First-principles data

When a surface Zr atom (bonded to 6 O, and to O of the adsorbate; 1.2 Å below the adsorbate-free surface's top heavy atom) beside intact adsorbed SiMe3(OMe) on surface-hydroxylated m-ZrO₂(1̄11) (4.5 OH_br/nm²) (0.75 nm⁻² coverage) is calculated with PBEsol ΔSCF on r2SCAN+rVV10 geometries (remark: its lab check passed, but had no case like this; a bond of the surface opens; less sure for a transition metal in a compound), the zirconium 3d5/2 core-electron binding energy shift (ΔCEBE) from the same level in the substrate is 0.32 eV.